Calculated properties

CuIn (P6₃/mmc), neutral interstitial B, simulation box of 24 atoms | r2SCAN | maximum atomic displacement in the host lattice: 2.425 Å
Zr₂Ti₂NbN₅ (R3m), neutral Nb-on-Zr antisite (site 1 of 2), simulation box of 40 atoms | r2SCAN (remark: doubtful: the cells may differ in a second way, such as a distortion that only some of them made, so their differences needn't come from the stated change) | maximum atomic displacement in the host lattice: 0.143 Å
MgMnTeO6 (P312), neutral Mn interstitial, 27-atom cell | r2SCAN (remark: not the ground state) | maximum atomic displacement in the host lattice: 2.089 Å
EuCd₂Sb₂ (P3̄m1), neutral Cd interstitial, simulation box of 30 atoms | PBEsol | maximum atomic displacement in the host lattice: 0.112 Å
Zr₂Cu₂Ga₃ (P2₁/m), neutral Ga interstitial, simulation box of 28 atoms | r2SCAN | maximum atomic displacement in the host lattice: 1.661 Å
KMnSbCl₆ (P312), neutral K interstitial, simulation box of 27 atoms | r2SCAN | maximum atomic displacement in the host lattice: 0.504 Å
MgCd₂Se₂Te (P3m1), neutral interstitial H, simulation box of 24 atoms | r2SCAN | maximum atomic displacement in the host lattice: 0.573 Å
ordered CdS₀.₅Te₀.₅ (Pmn2₁), neutral interstitial Cu, simulation box of 32 atoms | r2SCAN | maximum atomic displacement in the host lattice: 0.132 Å